Computed values

Calculations on the N_O defect in a-In-Ga-O (In/Ga = 1/1) (charge +1, as N bonded to an O, with O bonded to Ga at 2.02 Å, In at 2.15 Å, In at 2.40 Å, and N bonded to Ga at 1.88 Å, In at 2.17 Å, In at 2.25 Å) with r²SCAN (remark: a learned potential made the glass) yield an O-N bond length of 1.486 Å, a highest defect-mode frequency in the harmonic, fixed-host approximation of 867 cm-1, a q_Bader of that O of -0.91 e and a q_Bader of that N of -0.88 e.

With r²SCAN, we obtain for N_O in a-InGaZnO4 (cooling rate 270 K/ps) (charge +1, as N bonded to an O, with O bonded to Zn at 2.02 Å, In at 2.39 Å, and N bonded to Ga at 1.89 Å, Ga at 2.04 Å, In at 2.21 Å) (remark: a learned potential made the glass) an O-N bond length of 1.521 Å, a highest defect-mode frequency in the harmonic, fixed-host approximation of 754 cm-1, a q_Bader of that O of -0.86 e and a q_Bader of that N of -0.92 e.

With r²SCAN, we obtain for a single N-for-O substitution in an amorphous oxide with cation composition In:Ga:Zn = 4:1:1 (charge +1, as N bonded to an O, with O bonded to In at 2.06 Å, In at 2.32 Å, and N bonded to Ga at 1.90 Å, In at 2.20 Å, In at 2.30 Å) (remark: a learned potential made the glass) an O-N bond length of 1.498 Å, a highest defect-mode frequency in the harmonic, fixed-host approximation of 821 cm-1, a q_Bader of that O of -0.87 e and a q_Bader of that N of -0.87 e.

Calculations on a single N-for-O substitution in an amorphous oxide with cation composition In:Ga:Zn = 2:1:3 (charge +1, as N bonded to an O, with O bonded to In at 2.20 Å, In at 2.31 Å, and N bonded to Ga at 1.89 Å, Zn at 1.96 Å, In at 2.18 Å) with r²SCAN (remark: a learned potential made the glass) yield an O-N bond length of 1.523 Å, a highest defect-mode frequency in the harmonic, fixed-host approximation of 772 cm-1, a q_Bader of that O of -0.86 e and a q_Bader of that N of -0.91 e.

With r²SCAN, we obtain for the N_O defect in a-In-Ga-O (In/Ga = 1/5) (charge +1, as N bonded to an O, with O bonded to Ga at 1.91 Å, In at 2.25 Å, and N bonded to Ga at 1.89 Å, Ga at 2.02 Å, In at 2.31 Å) (remark: a learned potential made the glass) an O-N bond length of 1.496 Å, a highest defect-mode frequency in the harmonic, fixed-host approximation of 843 cm-1, a q_Bader of that O of -0.89 e and a q_Bader of that N of -0.91 e.

With r²SCAN, we obtain for a single N-for-O substitution in an amorphous oxide with cation composition In:Ga:Zn = 5:1:6 (charge +1, as N bonded to an O, with O bonded to Zn at 2.02 Å, Zn at 2.11 Å, Zn at 2.15 Å, and N bonded to Zn at 1.98 Å, In at 2.12 Å, In at 2.17 Å) (remark: a learned potential made the glass) an O-N bond length of 1.506 Å, a highest defect-mode frequency in the harmonic, fixed-host approximation of 786 cm-1, a q_Bader of that O of -0.88 e and a q_Bader of that N of -0.86 e.

With r²SCAN, we obtain for the N_O defect in a-In-Zn-O (In/Zn = 1/3) (charge +1, as N bonded to an O, with O bonded to In at 2.08 Å, Zn at 2.37 Å, and N bonded to Zn at 1.97 Å, Zn at 1.99 Å, Zn at 2.02 Å, In at 2.63 Å) (remark: a learned potential made the glass) an O-N bond length of 1.554 Å, a highest defect-mode frequency in the harmonic, fixed-host approximation of 715 cm-1, a q_Bader of that O of -0.87 e and a q_Bader of that N of -0.91 e.

Calculations on the N_O defect in a-Ga-Zn-O (Ga/Zn = 1/1) (charge +1, as N bonded to an O, with O bonded to Ga at 2.02 Å, and N bonded to Ga at 1.92 Å, Ga at 1.93 Å, Zn at 2.01 Å) with r²SCAN (remark: a learned potential made the glass) yield an O-N bond length of 1.497 Å, a highest defect-mode frequency in the harmonic, fixed-host approximation of 818 cm-1, a q_Bader of that O of -0.87 e and a q_Bader of that N of -0.95 e.

With r²SCAN, we obtain for the N_O defect in a-In-Zn-O (In/Zn = 1/1) (charge +1, as N bonded to an O, with O bonded to In at 2.14 Å, In at 2.60 Å, and N bonded to Zn at 2.02 Å, Zn at 2.08 Å, In at 2.14 Å) (remark: a learned potential made the glass) an O-N bond length of 1.564 Å, a highest defect-mode frequency in the harmonic, fixed-host approximation of 668 cm-1, a q_Bader of that O of -0.91 e and a q_Bader of that N of -0.89 e.

Calculations on N on O's site in amorphous In-Ga-Zn oxide (In:Ga:Zn = 1:2:1) (charge +1, as N bonded to an O, with O bonded to Ga at 1.89 Å, Zn at 2.39 Å, In at 2.61 Å, and N bonded to Ga at 1.94 Å, Zn at 2.05 Å, In at 2.10 Å) with r²SCAN (remark: a learned potential made the glass) yield an O-N bond length of 1.521 Å, a highest defect-mode frequency in the harmonic, fixed-host approximation of 801 cm-1, a q_Bader of that O of -0.90 e and a q_Bader of that N of -0.92 e.

With r²SCAN, we obtain for a single N-for-O substitution in an amorphous oxide with cation composition In:Ga:Zn = 3:1:1 (charge +1, as N bonded to an O, with O bonded to Zn at 2.02 Å, In at 2.17 Å, and N bonded to In at 2.14 Å, In at 2.20 Å, In at 2.22 Å) (remark: a learned potential made the glass) an O-N bond length of 1.590 Å, a highest defect-mode frequency in the harmonic, fixed-host approximation of 698 cm-1, a q_Bader of that O of -0.89 e and a q_Bader of that N of -0.93 e.

With r²SCAN, we obtain for a single N-for-O substitution in an amorphous oxide with cation composition In:Ga:Zn = 1:3:2 (charge +1, as N bonded to an O, with O bonded to Ga at 1.86 Å, Zn at 2.04 Å, and N bonded to Ga at 1.95 Å, Zn at 1.99 Å, In at 2.27 Å) (remark: a learned potential made the glass) an O-N bond length of 1.558 Å, a highest defect-mode frequency in the harmonic, fixed-host approximation of 719 cm-1, a q_Bader of that O of -0.93 e and a q_Bader of that N of -0.90 e.

Calculations on nitrogen substituting for oxygen in amorphous In2O3 (charge +1, as N bonded to an O, with O bonded to In at 2.09 Å, and N bonded to In at 2.07 Å, In at 2.17 Å, In at 2.31 Å) with r²SCAN (remark: a learned potential made the glass) yield an O-N bond length of 1.497 Å, a highest defect-mode frequency in the harmonic, fixed-host approximation of 786 cm-1, a q_Bader of that O of -0.83 e and a q_Bader of that N of -0.86 e.

Calculations on the N_O defect in a-Ga-Zn-O (Ga/Zn = 1/2) (charge +1, as N bonded to an O, with O bonded to Zn at 1.99 Å, Ga at 2.02 Å, and N bonded to Ga at 1.92 Å, Ga at 1.92 Å, Zn at 1.94 Å) with r²SCAN (remark: a learned potential made the glass) yield an O-N bond length of 1.504 Å, a highest defect-mode frequency in the harmonic, fixed-host approximation of 818 cm-1, a q_Bader of that O of -0.88 e and a q_Bader of that N of -0.92 e.

With r²SCAN, we obtain for a single N-for-O substitution in an amorphous oxide with cation composition In:Ga:Zn = 2:3:1 (charge +1, as N bonded to an O, with O bonded to In at 2.08 Å, Ga at 2.13 Å, and N bonded to Zn at 1.91 Å, Ga at 1.91 Å, In at 2.25 Å) (remark: a learned potential made the glass) an O-N bond length of 1.523 Å, a highest defect-mode frequency in the harmonic, fixed-host approximation of 831 cm-1, a q_Bader of that O of -0.87 e and a q_Bader of that N of -0.93 e.

Calculations on a single N-for-O substitution in an amorphous oxide with cation composition In:Ga:Zn = 1:1:2 (charge +1, as N bonded to an O, with O bonded to Zn at 1.97 Å, Zn at 2.02 Å, and N bonded to Zn at 2.05 Å, In at 2.18 Å, In at 2.29 Å) with r²SCAN (remark: a learned potential made the glass) yield an O-N bond length of 1.528 Å, a highest defect-mode frequency in the harmonic, fixed-host approximation of 718 cm-1, a q_Bader of that O of -0.88 e and a q_Bader of that N of -0.83 e.

With r²SCAN, we obtain for the N_O defect in a-In-Zn-O (In/Zn = 1/5) (charge +1, as N bonded to an O, with O bonded to Zn at 2.08 Å, In at 2.16 Å, Zn at 2.19 Å, and N bonded to Zn at 1.97 Å, Zn at 1.99 Å, Zn at 2.03 Å, In at 2.63 Å) (remark: a learned potential made the glass; the holes would rather be in the valence band) an O-N bond length of 1.589 Å, a highest defect-mode frequency in the harmonic, fixed-host approximation of 664 cm-1, a q_Bader of that O of -0.92 e and a q_Bader of that N of -0.90 e.

Calculations on the N_O defect in a-In-Ga-O (In/Ga = 1/2) (charge +1, as N bonded to an O, with O bonded to Ga at 1.88 Å, Ga at 1.99 Å, and N bonded to Ga at 1.96 Å, Ga at 1.98 Å, Ga at 2.02 Å) with r²SCAN (remark: a learned potential made the glass) yield an O-N bond length of 1.511 Å, a highest defect-mode frequency in the harmonic, fixed-host approximation of 832 cm-1, a q_Bader of that O of -0.88 e and a q_Bader of that N of -0.96 e.

With r²SCAN, we obtain for the N_O defect in a-In-Zn-O (In/Zn = 2/1) (charge +1, as N bonded to an O, with O bonded to In at 2.21 Å, In at 2.25 Å, and N bonded to In at 2.12 Å, In at 2.18 Å, In at 2.28 Å) (remark: a learned potential made the glass) an O-N bond length of 1.551 Å, a highest defect-mode frequency in the harmonic, fixed-host approximation of 712 cm-1, a q_Bader of that O of -0.88 e and a q_Bader of that N of -0.87 e.

With r²SCAN, we obtain for the N_O defect in a-In-Ga-O (In/Ga = 2/1) (charge +1, as N bonded to an O, with O bonded to Ga at 1.92 Å, Ga at 2.14 Å, and N bonded to Ga at 1.93 Å, Ga at 2.02 Å, In at 2.12 Å) (remark: a learned potential made the glass) an O-N bond length of 1.527 Å, a highest defect-mode frequency in the harmonic, fixed-host approximation of 805 cm-1, a q_Bader of that O of -0.88 e and a q_Bader of that N of -0.92 e.

With r²SCAN, we obtain for a single N-for-O substitution in an amorphous oxide with cation composition In:Ga:Zn = 4:2:3 (charge +1, as N bonded to an O, with O bonded to Zn at 1.98 Å, In at 2.12 Å, Zn at 2.30 Å, and N bonded to Ga at 1.98 Å, Zn at 2.05 Å, In at 2.24 Å) (remark: a learned potential made the glass) an O-N bond length of 1.561 Å, a highest defect-mode frequency in the harmonic, fixed-host approximation of 699 cm-1, a q_Bader of that O of -0.92 e and a q_Bader of that N of -0.89 e.

With r²SCAN, we obtain for the N_O defect in a-In-Ga-O (In/Ga = 3/1) (charge +1, as N bonded to an O, with O bonded to Ga at 1.95 Å, Ga at 2.16 Å, and N bonded to Ga at 1.94 Å, Ga at 1.99 Å, In at 2.22 Å) (remark: a learned potential made the glass) an O-N bond length of 1.551 Å, a highest defect-mode frequency in the harmonic, fixed-host approximation of 768 cm-1, a q_Bader of that O of -0.90 e and a q_Bader of that N of -0.93 e.

With r²SCAN, we obtain for a single N-for-O substitution in an amorphous oxide with cation composition In:Ga:Zn = 5:1:3 (charge +1, as N bonded to an O, with O bonded to In at 2.11 Å, In at 2.15 Å, Ga at 2.28 Å, and N bonded to Ga at 1.90 Å, In at 2.20 Å, In at 2.23 Å) (remark: a learned potential made the glass) an O-N bond length of 1.539 Å, a highest defect-mode frequency in the harmonic, fixed-host approximation of 773 cm-1, a q_Bader of that O of -0.91 e and a q_Bader of that N of -0.93 e.

With r²SCAN, we obtain for a single N-for-O substitution in an amorphous oxide with cation composition In:Ga:Zn = 3:2:1 (charge +1, as N bonded to an O, with O bonded to In at 2.08 Å, In at 2.32 Å, and N bonded to Ga at 1.95 Å, Zn at 2.01 Å, In at 2.29 Å) (remark: a learned potential made the glass) an O-N bond length of 1.524 Å, a highest defect-mode frequency in the harmonic, fixed-host approximation of 752 cm-1, a q_Bader of that O of -0.88 e and a q_Bader of that N of -0.86 e.